First-principles data

When the reaction Ru(hfac)2(CO)2* → Ru(hfac)(CO)2* + hfac* on Ru(0001) (hfac: hexafluoroacetylacetonate) is calculated with rev-vdW-DF2 (remark: the saddle is mainly another motion than the bond's breaking), the transition-state Ru–O bond length for the bond being broken is 2.17 Å, the magnitude of the TS imaginary frequency with the slab atoms held fixed is 39 1/cm, the Bader charge on the adsorbate in the transition state (net) is -1.48 e and the E_ZPE(TS) − E_ZPE(IS) is 0.01 eV.
We ran rev-vdW-DF2 on the reaction Ru(acac)3* → Ru(acac)2* + acac* on Al/Ru-terminated RuAl(110) (acac: acetylacetonate) and found that its transition-state Ru–O bond length for the bond being broken is 3.01 Å, its magnitude of the TS imaginary frequency with the slab atoms held fixed is 30 1/cm, its Bader charge on the adsorbate in the transition state (net) is -2.30 e and its E_ZPE(TS) − E_ZPE(IS) is 0.01 eV.